With collision-limit rate theory on ωB97M-V//ωB97X-D3(BJ), we obtain for the gas-phase reaction of (acetylacetonato)(1,5-cyclooctadiene) complex Rh(acac)(cod) with H2O2 to form Rh(OOH)(cod) and enol acetylacetone (Hacac: acetylacetone (enol), acac: acetylacetonate, cod: 1,5-cyclooctadiene) (remark: this method missed its lab check on rates; no saddle was found, and the real rate may be far lower; a second search found a slower path, over a saddle) a log10 of an upper bound on the reaction probability per collision (100 °C, high-pressure limit) of -12.5, a log10 of an upper bound on the reaction probability per collision (200 °C, high-pressure limit) of -9.6, a log10 of an upper bound on the reaction probability per collision (300 °C, high-pressure limit) of -7.6 and a log10 of an upper bound on the reaction probability per collision (400 °C, high-pressure limit) of -6.3. Calculations on the homogeneous gas-phase protolytic reaction between TaH3F2 and H2 producing TaH4F and HF with collision-limit rate theory on ωB97M-V//ωB97X-D3(BJ) (remark: this method missed its lab check on rates; no saddle was found, and the real rate may be far lower) yield a log10 of an upper bound on the reaction probability per collision (100 °C, high-pressure limit) of -29.2, a log10 of an upper bound on the reaction probability per collision (200 °C, high-pressure limit) of -22.8, a log10 of an upper bound on the reaction probability per collision (300 °C, high-pressure limit) of -18.6 and a log10 of an upper bound on the reaction probability per collision (400 °C, high-pressure limit) of -15.6. With collision-limit rate theory on ωB97M-V//ωB97X-D3(BJ), we obtain for the homogeneous gas-phase protolytic reaction between Ru(NH2)2Cl2 and NH3 producing Ru(NH2)3Cl and HCl (remark: this method missed its lab check on rates; no saddle was found, and the real rate may be far lower; the pair may be trapped as a complex) a log10 of an upper bound on the reaction probability per collision (100 °C, high-pressure limit) of -6.9, a log10 of an upper bound on the reaction probability per collision (200 °C, high-pressure limit) of -5.5, a log10 of an upper bound on the reaction probability per collision (300 °C, high-pressure limit) of -4.7 and a log10 of an upper bound on the reaction probability per collision (400 °C, high-pressure limit) of -4.0. Calculations on the homogeneous gas-phase protolytic reaction between Al(NH2)F2 and NH3 producing Al(NH2)2F and HF with collision-limit rate theory on ωB97M-V//ωB97X-D3(BJ) (remark: this method missed its lab check on rates; no saddle was found, and the real rate may be far lower; the pair may be trapped as a complex) yield a log10 of an upper bound on the reaction probability per collision (100 °C, high-pressure limit) of -12.8, a log10 of an upper bound on the reaction probability per collision (200 °C, high-pressure limit) of -10.1, a log10 of an upper bound on the reaction probability per collision (300 °C, high-pressure limit) of -8.3 and a log10 of an upper bound on the reaction probability per collision (400 °C, high-pressure limit) of -7.0. Calculations on ScH2Cl + AlH3 → ScH3 + AlH2Cl (gas-phase ligand exchange) with collision-limit rate theory on ωB97M-V//ωB97X-D3(BJ) (remark: not checked against measurements; no saddle was found, and the real rate may be far lower; the pair may be trapped as a complex) yield a log10 of an upper bound on the reaction probability per collision (100 °C, high-pressure limit) of -9.2, a log10 of an upper bound on the reaction probability per collision (200 °C, high-pressure limit) of -7.3, a log10 of an upper bound on the reaction probability per collision (300 °C, high-pressure limit) of -6.0 and a log10 of an upper bound on the reaction probability per collision (400 °C, high-pressure limit) of -5.1.